Calculated properties

With r2SCAN+rVV10, we obtain for one adsorbed S atom on an Ir(100) substrate a nearest-neighbor Ir distance at the saddle point of the minimum-barrier hop of 2.21 Å, a hTS of the easiest hop (zero at the clean surface's outermost atom) of 1.77 Å, a Bader charge in the transition state (TS) of the easiest hop of -0.24 e and an adatom spin moment magnitude (Hirshfeld) at the lowest-barrier hopping saddle point of 0.00 Bohr magnetons.